Calculated properties

Calculations on TiFeBC in P4/nmm, #129 with MACE-MPA-0 (machine-learned potential) (remark: not the ground state) yield a bulk modulus of 212 GPa.

Calculations on Ba2SrSn2O7 in I4/mmm, #139 with rigid-ion Morse (force field) (remark: without LO-TO splitting) yield a top zone-centre optical mode of 722 1/cm.

With r²SCAN, we obtain for Cu7Si2 in P-3m1, #164 (pressurized to 12 GPa) a V/N of 11.0 Å3/atom.

Calculations on Nb5Ta in P-62m with GGA-PBEsol (remark: without LO-TO splitting) yield a top zone-centre optical mode of 240 1/cm.

Calculations on ScGe2SbTe5 in P3m1, #156 (under biaxial strain of -1% in the (0001) plane) with r2SCAN+rVV10 yield a V/N of 28.7 Å3/atom.

With r2SCAN+D3(BJ), we obtain for HfTaNb2S8 in C2/m, #12 (under biaxial strain of +1% in the (100) plane) an a-axis length of 13.13 Å, a cell length b of 3.464 Å, a c-axis length of 12.00 Å, a volumetric mass density of 5.463 g/cm^3, an average nearest-neighbour interatomic distance of 2.472 Å and a shortest center-to-vertex distance in the S coordination polyhedron of 2.426 Å.

Calculations on Hg2ZnSb2 in P3m1, #156 (under biaxial strain of +0.5% in the (0001) plane) with PET-OMAD-S (machine-learned potential) yield a V/N of 25.1 Å3/atom.

Calculations on Pd4Cu3Ga in Cmmm, #65 (42% unlike-species pairs, Cmmm ordering) with GGA-PBEsol yield a volumetric mass density of 10.78 g/cm^3, an average nearest-neighbour interatomic distance of 2.565 Å, an a-axis length of 5.959 Å, a cell length b of 11.95 Å and a c-axis length of 5.933 Å.

Calculations on CHF3 in P63, #173 (pressurized to 3 GPa) with DD-r2SCANH yield a theoretical band gap of 16.21 eV.

With r²SCAN, we obtain for SnSi3C2Ge2 in Cm a formation energy of 0.33 eV/atom.

With r²SCAN, we obtain for Fe3CoMn2 in C2/m, #12 (under biaxial strain of -1.6% in the (001) plane) a net magnetic moment μ of 2.15 μB per atom.

Calculations on ZrGeO4 in P21/c, #14 with rigid-ion Morse (force field) yield a Hill shear modulus of 135.3 GPa, a Young's modulus (Voigt–Reuss–Hill average) of 346.8 GPa, a Poisson's ratio ν_H in the Hill approximation of 0.281, an isotropic aggregate V_P of 8.816 km/s, a transverse sound velocity v_t of the polycrystalline aggregate of 4.861 km/s and a Debye temperature (elastic) of 724.9 K.